Simulation summary

Task: estimate the PBEsol result for Cd2Br3Cl3 in C2 (at 1.5 GPa).
Answer: lowest optical phonon at the zone centre (negative if imaginary) 35.92 cm⁻¹, mean electronic relative permittivity 4.245 and long-wavelength refractive index (mean over directions) 2.060